First-principles data

We ran LAK on r2SCAN geometries on an O atom (bonded to 3 In; 3.58 Å from the defect) at an O vacancy (charge +2; the missing O was bonded to 3 In and 1 Zn; nearest metals Zn at 2.1 Å, In at 2.3 Å, In at 2.4 Å, In at 2.6 Å and Ga at 3.8 Å) in amorphous indium gallium zinc oxide with an atomic ratio of In:Ga:Zn = 3:1:1 (remark: such values missed their lab check; a learned potential made the glass) and found that its C_Q(¹⁷O) is 4.96 MHz. When a surface Co atom (bonded to 9 Co, and to O of the adsorbate; 0.2 Å above the adsorbate-free surface's top heavy atom; one of 2 alike) beside intact adsorbed O3 on adsorbate-free Co (0001) facet (coverage = 1.19/nm2) is calculated with PBEsol ΔSCF on r2SCAN+rVV10 geometries (remark: its calibration, in a metal, may not carry over; at best metastable, as a reacted form is lower; about the mean of a spin-split line), the E_B(Co 2p3/2) (E_F = 0, calibrated to one experimental line) is 778.41 eV. We ran HSE06 on r2SCAN geometries on an O atom (bonded to 2 In and 2 Zn; 3.34 Å from the defect) at an O vacancy holding two H (charge 0; as two H on metals; the missing O was bonded to 1 In, 1 Ga and 2 Zn; nearest metals Ga at 1.8 Å, Zn at 2.1 Å, In at 2.4 Å, Zn at 2.6 Å and Ga at 3.3 Å) in amorphous In-Ga-Zn oxide (In:Ga:Zn = 1:1:4) (remark: such values missed their lab check; a learned potential made the glass) and found that its C_Q(¹⁷O) is 3.50 MHz. We ran r2SCAN+rVV10 on the band of the torsion of OH bonded to Si (2 modes per cell) at the reacting site after the step O-H* + HfCl4 → O-HfCl3* + HCl on OH-terminated Si(111) (one OH per surface Si atom) (1.2 nm² supercell) (remark: not checked against measurements; an idealized termination; the product may have lower forms) and found that its IR intensity per cell from the dynamic dipole normal to the surface is 0.3 km/mol. We ran RPBE on r2SCAN geometries on Ir diffusion via vacancies in tantalum nitride (TaN) (P-6m2, No. 187) (occupying the N lattice site, associated with a missing N atom) (remark: not checked against measurements) and found that its E_b(solute–vacancy), with E_b > 0 for attraction is 1.28 eV. When the Mg–Si complex (Mg_{Si}–Si_{C}) in 4H-silicon carbide (most favourable atomic arrangement for each defect charge) is calculated with DD-r2SCAN (remark: not checked against measurements), the relaxation volume at charge +3, Fermi level at the top of the valence band is 10.5 Å3, the relaxation volume of the defect with charge +3, electron chemical potential at the CBM is 11.9 Å3, the sensitivity of the defect formation energy to biaxial tensile strain in the (001) plane, charge state +3, electron chemical potential at the VBM is -350 meV/%, the minimum ∂E_form/∂ε over orientations, uniaxial tension along [100] with lateral relaxation, charge state +3, Fermi level at E_v is -268 meV/% and the maximum strain derivative of the defect formation energy over orientations, uniaxial tension along [100], charge state +3, Fermi level at the VBM is -75 meV/%. We ran rev-vdW-DF2 on the nitrogen atom adsorbed on the Si termination of TaSi2(10-12) (nitrogen overlayer of 4.9 atoms/nm² (5 per cell), most loosely bound atom at its most stable binding site, others left adsorbed) and found that its lowest of three vibrational eigenfrequencies with only the N atom free to move is 394 1/cm, its middle of the three vibrational frequencies of N (host atoms fixed) is 447 1/cm and its frozen-host frequency of the hardest of the three vibrational modes of the nitrogen atom is 659 1/cm. We ran DFT-r2SCAN on the Al–H complex (Al_{Sc}–H_{i}) in cubic scandia (charge +1, on the Sc site with 6 O at 2.12 Å, atom: Sc with 6 O at 2.06 to 2.24 Å and 1 H at 2.18 Å, 2.2 Å from the defect) and found that its net Bader charge on Sc in the ground state is 2.05 e and its change in Sc Bader charge relative to the perfect crystal is -0.02 e. We ran RPBE on rescaled r2SCAN geometries on a free-standing 1.19 nm thick (111) film of Au (Fm-3m) (5 atomic layers, with 6.8 Cl atoms/nm² adsorbed in an ordered layer on the top face) and found that its density of states at the Fermi energy per conductor atom is 0.404 states/(eV atom). We ran ωB97M-V//ωB97X-D3(BJ) on the vapor-phase ligand metathesis of MoBr4 with SiH2I2 giving MoBr3I and SiH2BrI and found that its Eckart tunneling coefficient of the highest-lying transition state at 100 °C is 1, its Eckart tunneling coefficient of the highest-lying transition state at 200 °C is 1, its Eckart tunneling coefficient of the highest-lying transition state at 300 °C is 1 and its Eckart tunneling coefficient of the highest-lying transition state at 400 °C is 1. When Nb on Ga's site in zinc-blende GaSb (F-43m) (with the pure elements as reservoirs) is calculated with DFT-HSE06 (remark: an unsure finite-size correction; a hybrid suits this metal reservoir poorly; not checked against measurements), the midgap formation energy is 2.14 eV, the q minimizing the formation energy E_f(q) at E_F = E_g/2 above the VBM is 0.00 e and the formation energy (charge 0, Fermi level at VBM) is 2.14 eV. We ran DFT-r2SCAN on an added helium atom in amorphous Ti42Si8N50 (in one cell, at the most stable site, with nearby atoms Ti 2.34, N 2.48, N 2.56, N 2.57, Ti 2.57, N 2.69 Å away) (remark: a learned potential made the glass) and found that its vibration frequency of the softest of the three helium modes in a static host is 262 1/cm, its He vibrational frequency (host atoms fixed, middle of three modes) is 348 1/cm and its He vib. freq. (highest of 3, fixed host) is 370 1/cm. We ran DFT-HSE06 on interstitial H near the interface of amorphous Y2O3 on amorphous SiO2 (3.9 Å into the amorphous SiO2 from interface 1, bonded to 1 O at charge +1, bonded to 1 Si at charge -1) (remark: one site in one model; its depth differs with its charge; this method missed its lab check) and found that its effective correlation energy U (negative for negative-U behavior), charge state 0 is -1.58 eV. We ran r2SCAN+rVV10 on the band of the antisymmetric deformation of CH3 bonded to C (mixed with the scissor of CH2 bonded to C and N; 2 modes per cell) at the reacting site before the step O-Hf(NEtMe)(OH)2* + H2O → O-Hf(OH)3* + HNEtMe (earlier: Hf(NEtMe)4 binds at O-H and loses NEtMe as HNEtMe, then H2O replaces the grafted group's NEtMe with OH, releasing HNEtMe (twice)) on α-cristobalite SiO2(101) with 4.9 single silanols per nm² (1.6 nm² cell) (remark: such values missed their lab check in r2SCAN+rVV10) and found that its harmonic wave number of the lowest-energy mode in the band is 1481 1/cm and its highest harmonic frequency in the band is 1493 1/cm. When the Sc–N complex (Sc_{Al}–N_{i}) in wurtzite aluminum nitride (P6_3mc, No. 186) (charge -3, atom: N with 5 Al at 1.91 to 2.03 Å, 1 Sc at 2.12 Å and 3 N at 2.28 to 2.33 Å, part of the defect) is calculated with HSE06 ΔSCF on r2SCAN geometries (remark: such values missed their lab check), the change in nitrogen 1s binding energy from its perfect-crystal value is -3.89 eV. When the Y–vacancy complex (Y_{Hf}–V_{O}) in monoclinic hafnia (P2_1/c, No. 14) (charge +1, on the O site with 3 Hf at 2.04 to 2.14 Å, atom: O with 2 Hf at 1.99 to 2.09 Å and 1 Y at 2.24 Å, 2.2 Å from the defect) is calculated with DFT-r2SCAN, the net Bader charge on O in the ground state is -1.32 e and the change in O Bader charge relative to the perfect crystal is -0.03 e. We ran PBEsol on HSE06 geometries on the Si–Zr complex (Si_{La}–Zr_{La}) in hexagonal lanthana (P-3m1, No. 164) (charge +1, spin 1/2, about Cs symmetry, nucleus: Zr with 5 O at 2.04 to 2.45 Å and 1 Si at 3.09 Å, part of the defect and with the most spin) (remark: hardly checked against measurements for such a metal; this charge is never the stable one; the orbital term is left out, and may be large; the isotropic part lacks core polarization) and found that its axial hyperfine parameter b of ⁹¹Zr (defined by A∥ = a + 2b) is -6.17 MHz. We ran rev-vdW-DF2 on the reaction Ru(CH3)Cl(CO)3* + H* → RuCl(CO)3* + CH4* on Al/Ru-terminated RuAl(110) (remark: this method missed its lab check; a much lower path may exist) and found that its activation energy E_a (reference: reactants adsorbed separately) is 1.76 eV. When one C atom captured by the Si monovacancy in zirconium disilicide (ZrSi2) (Cmcm, No. 63) (lowest-energy Si site, C coordinated by 2 Si) is calculated with RPBE on rescaled r2SCAN geometries (remark: not checked against measurements), the binding energy of interstitial carbon to the vacancy excluding ZPE (positive for attraction) is 1.45 eV and the trapping energy of interstitial carbon at the vacancy (positive if trapping is favourable, including r2SCAN zero-point energy) is 1.51 eV. We ran DFT-r2SCAN on platinum dialuminide (PtAl2) (Fm-3m, No. 225) (CaF2-type, uniaxial tensile stress along [100] superimposed on a fixed hydrostatic pressure of 4 GPa, other stresses relaxed, stress and strain measured from the pressurized state) (remark: not checked against measurements; approximate; only a few wavevectors were tested) and found that its σ_true at first loss of stability (elastic instability) is 6.97 GPa and its tensile ε_eng at instability onset is 8.1 %. When the N–Zn complex (N_{O}–Zn_{Al}) in alpha-aluminum oxide (R-3c, No. 167) (most favourable atomic arrangement for each defect charge) is calculated with DFT-HSE06 (remark: the pair may not be bound; not checked against measurements), the lowest principal value of the elastic dipole tensor for q = -2, E_F = E_VBM (positive = expansive) is 4.2 eV, the middle eigenvalue of the elastic dipole tensor, charge state -2, E_F at the valence band maximum (positive for lattice expansion) is 22.5 eV and the largest elastic dipole eigenvalue at charge -2, Fermi energy at the valence-band maximum (positive if the lattice expands) is 24.0 eV. When a free-standing 0.65 nm thick (111) film of HfN (Fm-3m) (5 atomic layers, both faces Hf-terminated, 300 K, current along [1-21]) is calculated with RPBE on rescaled r2SCAN geometries (remark: not checked against measurements; very sensitive to the Fermi level), the G_ball/W is 5.34 G₀/nm, the conductance per unit cross-section in the ballistic limit is 0.630 ×10¹⁵ S/m², the ratio of ballistic conductance per cross-sectional area to that of the bulk is 0.555, the σ/σ_bulk (same constant τ) is 0.200 and the relative contribution of the majority spin channel to the total ballistic conductance is 28 %. We ran r2SCAN+rVV10 on a ferroelectric Pca2_1 HfO2(001) film sandwiched between Ti-terminated TiN(111) electrodes under short-circuit conditions (8 cation planes thick, rock-salt TiN strained to fit the film, abrupt single-domain model, polarization counted from cubic fluorite, with 1/2 O removed and 1/2 F added for each outermost cation at its top interface, polarized toward the top interface, at the interface that the polarization points away from) (remark: not checked against measurements) and found that its interfacial separation (outermost film cations to first electrode plane) is 2.77 angstrom, its buckling of the interfacial electrode plane is 0.17 angstrom, its Bader charge per unit area of the electrode half nearer the interface is 6.35 e/nm², its average Bader charge of the film's outermost O atoms is -1.40 e and its greatest out-of-plane protrusion of the film's O atoms past its interfacial cation layer is 1.66 angstrom. When Be at an interstitial site (Be_{i}) in molybdenum phosphide (MoP) (P-6m2, No. 187) is calculated with PBEsol on r2SCAN geometries (remark: not checked against measurements), the E_sol(Be) vs. bulk Be is 1.27 eV.